formula	space group	case	functional	remark	result
AgCu₆In	P-6m2	-	PET-OMAD-S (machine-learned potential)	-	lowest zone-centre optic mode frequency (negative when imaginary) 69.64 cm-1
Hf3TaCN3	P3m1	-	PET-OMat-S (machine-learned potential)	-	lowest zone-centre optic mode frequency (negative when imaginary) 73.67 cm-1
CuSnAsTe	R3m	-	r2SCAN	-	lowest zone-centre optic mode frequency (negative when imaginary) 41.09 cm-1
BeCu2SiSe4	I-42m	-	r2SCAN	-	lowest zone-centre optic mode frequency (negative when imaginary) 84.81 cm-1; lattice thermal conductivity (κxx + κyy + κzz)/3 at 300 K 8.210 W/mK; κL (⊥ c, 300 K) 8.778 W/mK; κph ∥ c at 300 K 7.072 W/mK; average κL at 300 K (isotopically pure) 8.358 W/mK
CaIn₂O₄	Fd-3m	-	r2SCAN+D3(BJ)	-	lowest zone-centre optic mode frequency (negative when imaginary) 93.51 cm-1; average ε∞ 3.706; n∞ (orientational average) 1.925; birefringence (ne − no) 0.000
NbTi₄Mo	P3m1	-	PET-OMat-S (machine-learned potential)	-	lowest zone-centre optic mode frequency (negative when imaginary) 75.56 cm-1
SF6	Im-3m	at 8 GPa	LDA	-	lowest zone-centre optic mode frequency (negative when imaginary) -110.0 cm-1
Rb₄AlGa₃Si₂Ge₂	Imm2	under uniaxial strain of +2.4% in the [001] direction	r2SCAN	-	lowest zone-centre optic mode frequency (negative when imaginary) 45.75 cm-1
Bi₂WO₆	Aea2	-	r2SCAN	-	lowest zone-centre optic mode frequency (negative when imaginary) -34.96 cm-1; average ε∞ 5.658; n∞ (orientational average) 2.379
Sn₄Ge₇Si	P3m1	-	r2SCAN	-	lowest zone-centre optic mode frequency (negative when imaginary) 29.52 cm-1
HfZrAu₂	Pmmm	-	PBEsol	-	lowest zone-centre optic mode frequency (negative when imaginary) 71.32 cm-1; dimensionless electron–phonon coupling λel-ph 0.853; mean free path le of conduction electrons at 300 K 3.208 nm
KTlPb2Cl6	R3	-	PET-MAD-S 1.6 (machine-learned potential)	-	lowest zone-centre optic mode frequency (negative when imaginary) 39.23 cm-1
CaZn₃O₄	P-4m2	-	MACE-MPA-0+D3(BJ) (machine-learned potential)	-	lowest zone-centre optic mode frequency (negative when imaginary) 77.17 cm-1
Hf₂AlC MAX phase	P6₃/mmc	-	PET-OMat-S (machine-learned potential)	-	lowest zone-centre optic mode frequency (negative when imaginary) 49.04 cm-1
GaAlN₂	R-3m	at 3 gigapascals	r2SCAN	-	lowest zone-centre optic mode frequency (negative when imaginary) 197.4 cm-1
Hf₂SnSb₃	P-4m2	-	PBEsol	-	lowest zone-centre optic mode frequency (negative when imaginary) 67.04 cm-1; 300 K lattice-scattering resistivity in the basal plane 23.72 micro-ohm cm; phonon resistivity ρph parallel to c at T = 300 K 81.48 micro-ohm cm; dimensionless electron–phonon coupling λel-ph 0.363; mean free path le of conduction electrons at 300 K 8.053 nm
TiCdGa₂	P4/mmm	-	PBEsol	-	lowest zone-centre optic mode frequency (negative when imaginary) 116.7 cm-1
ZnCdP₄	Pc	+3% shear deformation between [010] and [001]	PBEsol	-	lowest zone-centre optic mode frequency (negative when imaginary) 65.70 cm-1; average ε∞ 10.30; n∞ (orientational average) 3.209
KLi₂Sb	Fm-3m	-	HSE06	-	lowest zone-centre optic mode frequency (negative when imaginary) 123.3 cm-1
VPt3Zn2	P4/mmm	-	HSE06	-	lowest zone-centre optic mode frequency (negative when imaginary) 57.10 cm-1
delafossite AgInO2	R-3m	+2.4% uniaxial strain along [1-100], other dimensions held	PET-OMat-S (machine-learned potential)	-	lowest zone-centre optic mode frequency (negative when imaginary) 79.19 cm-1
SrAu2GeS2Se2	C2	-	PBEsol	-	lowest zone-centre optic mode frequency (negative when imaginary) 31.00 cm-1
Si-III	-	-	SG4	doubtful: differences from other cells or methods may come from unequal k-meshes, smearings or other settings	lowest zone-centre optic mode frequency (negative when imaginary) 131.7 cm-1
Ga7AlS8	P3m1	+0.5% uniaxial strain along [11-20]	PET-MAD-S 1.6+D3(BJ) (machine-learned potential)	-	lowest zone-centre optic mode frequency (negative when imaginary) 15.05 cm-1